Simulation summary

1. LaZrSbO6 (P6322): r²SCAN theoretical density 5.66 g/cm³, E_compound − E_competing phases 56 meV atom⁻¹, cohesive energy (E_coh) 6.16 eV/atom
2. KMg2Zn2As3 (R-3m): r2SCAN+rVV10 calculated electronic band gap 1.11 eV
3. Tl2SrTe4 (Cccm): r²SCAN theoretical density 6.40 g/cm³, E_compound − E_competing phases 82 meV atom⁻¹, cohesive energy (E_coh) 2.82 eV/atom
4. lutetium cobaltite (LuCoO3) (Pnma): r2SCAN+U+rVV10 theoretical density 8.06 g/cm³, E_compound − E_competing phases 80 meV atom⁻¹
5. Cs2CrSnCl6 (I4/mmm): r2SCAN+U+rVV10 net spin moment 0.00 Bohr magnetons per atom
6. La2CTe (R-3m): r²SCAN calculated smallest direct gap 0.15 eV
7. Al(SeO3)Br·6H2O (R3): r²SCAN volume 9.8 Å3/atom
8. Mg2BeTeF4 (I-42d): GGA-PBE formation energy per atom -2.69 eV/atom
9. Re2B (I4/mcm): r²SCAN volume 11.5 Å3/atom
10. Ag4TiTe4 (I-42m): r2SCAN+rVV10 formation energy per atom -0.28 eV/atom
11. Tb2RuAl3 (R-3m): GGA-PBE (remark: 4f levels left out) calculated electronic band gap 0.00 eV
12. Li4I2BrCl (I-4): HSE06 calculated smallest direct gap 5.49 eV
13. Fr3FeCl5 (Cmcm): r2SCAN+U+rVV10 calculated electronic band gap 3.31 eV
14. La2MgTcO6 (P21/c): r²SCAN formation energy per atom -3.02 eV/atom
15. V2MnCoB4 (Pmm2): r²SCAN bulk modulus B0 250 GPa
16. CoRhI6 (R3): HSE06 calculated smallest direct gap 1.96 eV
17. SrReN3 (C2/c): GGA-PBE volume 17.5 Å3/atom
18. Cs3AsBr3Cl3 (R3c): r2SCAN+rVV10 net spin moment 0.00 Bohr magnetons per atom
19. Zr3Pt3BeSi2 (P-62m), spin polarization neglected: r²SCAN bulk modulus B0 193 GPa
20. Rb2Tl4O7 (P-31m): r²SCAN volume 17.3 Å3/atom
21. MnAsO2F (Pmn21): r2SCAN+U theoretical density 4.13 g/cm³
22. KCo2O4 (P21/m): r2SCAN+rVV10 (remark: the magnetic order is undecided) net spin moment 0.14 Bohr magnetons per atom
23. TiSiO4 (P6422): GGA-PBE calculated electronic band gap 4.10 eV
24. TiTaVB6 (P-6m2): r²SCAN net spin moment 0.00 Bohr magnetons per atom
25. caesium lead iodide (CsPbI3) (Cmcm), temperature: 200: r2SCAN+rVV10 c-axis lattice thermal conductivity at 200 K from the Boltzmann transport equation with r2SCAN 0.84 W/mK
26. LaAsS (Pnma), gap: G0W0, wavelength: 1000, thickness: 500: G₀W₀@r2SCAN (with r2SCAN's spin-orbit coupling added) calculated energy gap including spin-orbit interaction 0.84 eV, calculated offset of the smallest direct gap above the band gap in the presence of spin-orbit interaction 0.00 eV
27. WFe2 (P63/mmc), no spin: r²SCAN theoretical density 13.90 g/cm³, cohesive energy (E_coh) 5.38 eV/atom, electronic DOS g(EF) 1.65 per eV per atom
28. RbAlS2 (I-42d): HSE06 calculated smallest direct gap 4.84 eV
29. Rb4CO2(C2O4)2 (P2/m): r²SCAN net spin moment 0.00 Bohr magnetons per atom
30. elpasolite Cs2KScCl6: r2SCAN+rVV10 theoretical density 2.96 g/cm³, E_compound − E_competing phases -5 meV atom⁻¹, cohesive energy (E_coh) 3.94 eV/atom
31. RbAuI3 (C2/m): r2SCAN+rVV10 G-modulus 5 GPa, elastic modulus 14 GPa
32. YbMn2Sb2 (P-3m1): r²SCAN theoretical density 6.83 g/cm³, E_compound − E_competing phases -63 meV atom⁻¹, cohesive energy (E_coh) 3.34 eV/atom, electronic DOS g(EF) 0.13 per eV per atom